First-principles data

Task: estimate the r2SCAN result for Y4Ni3Ru [P4/mmm].
Answer: interband ε_2 at 3 eV 10 and interband ε_2 at 5 eV 11

Q: What does r2SCAN give for Ti2GeC [R-3m, No. 166]?
A: The interband ε_2 at 3 eV is 14 and the interband ε_2 at 5 eV is 12.

Task: estimate the r2SCAN result for SrScPd2Al [I-4m2].
Answer: interband ε_2 at 3 eV 9.5 and interband ε_2 at 5 eV 6.1

Task: estimate the r2SCAN result for SrRhZnGa [R3m].
Answer: interband ε_2 at 0.5 eV 55, interband ε_2 at 0.75 eV 33, interband ε_2 at 1 eV 27, interband ε_2 at 1.25 eV 18, interband ε_2 at 1.5 eV 12 and interband ε_2 at 2 eV 7.7

Q: What does r2SCAN give for Rh5InGa4 [P4/mmm]?
A: The interband ε_2 at 0.5 eV is 20, the interband ε_2 at 0.75 eV is 25, the interband ε_2 at 1 eV is 27, the interband ε_2 at 1.25 eV is 24, the interband ε_2 at 1.5 eV is 19 and the interband ε_2 at 2 eV is 14.

Task: estimate the r2SCAN result for Sn12Pt4Y [Im-3, No. 204].
Answer: interband ε_2 at 3 eV 14 and interband ε_2 at 5 eV 6.1

Q: What does r2SCAN give for SnZn5Ag4 [Immm, No. 71]?
A: The interband ε_2 at 3 eV is 12 and the interband ε_2 at 5 eV is 3.5.

Task: estimate the r2SCAN result for Ta [P63/mmc, No. 194].
Answer: interband ε_2 at 3 eV 21 and interband ε_2 at 5 eV 12

Q: What does r2SCAN give for Ga5Ir6Hf [Immm, No. 71]?
A: The interband ε_2 at 0.5 eV is 39, the interband ε_2 at 0.75 eV is 22, the interband ε_2 at 1 eV is 28, the interband ε_2 at 1.25 eV is 20, the interband ε_2 at 1.5 eV is 19 and the interband ε_2 at 2 eV is 16.

Q: What does r2SCAN give for Zn2PtY [Cmcm, No. 63]?
A: The interband ε_2 at 3 eV is 10 and the interband ε_2 at 5 eV is 4.8.

Q: What does r2SCAN give for Pd3Ga2 [R-3m]?
A: The interband ε_2 at 0.5 eV is 25, the interband ε_2 at 0.75 eV is 29, the interband ε_2 at 1 eV is 26, the interband ε_2 at 1.25 eV is 29, the interband ε_2 at 1.5 eV is 22 and the interband ε_2 at 2 eV is 12.

Q: What does r2SCAN give for InCuRh2 [Fm-3m, No. 225]?
A: The interband ε_2 at 0.5 eV is 32, the interband ε_2 at 0.75 eV is 26, the interband ε_2 at 1 eV is 17, the interband ε_2 at 1.25 eV is 15, the interband ε_2 at 1.5 eV is 17 and the interband ε_2 at 2 eV is 19.

Q: What does r2SCAN give for NiCr3 [Cmmm, No. 65]?
A: The interband ε_2 at 3 eV is 25 and the interband ε_2 at 5 eV is 11.

Task: estimate the r2SCAN result for Sn4PtLa2 [Amm2, No. 38].
Answer: interband ε_2 at 0.5 eV 41, interband ε_2 at 0.75 eV 24, interband ε_2 at 1 eV 21, interband ε_2 at 1.25 eV 19, interband ε_2 at 1.5 eV 22 and interband ε_2 at 2 eV 22

Task: estimate the r2SCAN result for ScV2Al4 [I4/mmm].
Answer: interband ε_2 at 3 eV 13 and interband ε_2 at 5 eV 11

Q: What does r2SCAN give for Bi2AgTeO8 [C2/m, No. 12]?
A: The interband ε_2 at 3 eV is 2.8 and the interband ε_2 at 5 eV is 3.0.